Computed values

At the r²SCAN level, an O atom (bonded to 2 Ga and 1 Zn; 3.45 Å from the defect) at interstitial H (charge +1; as a hydroxyl; nearest metals Ga at 2.4 Å, Ga at 2.4 Å, Ga at 2.5 Å, Ga at 2.9 Å and Zn at 3.1 Å) in amorphous Ga-Zn mixed oxide with a molar Ga-to-Zn ratio of 5:1 (remark: such values missed their lab check; a learned potential made the glass) shows a C_Q(¹⁷O) of 5.28 MHz and an asymmetry parameter of the nuclear quadrupole interaction of 0.45.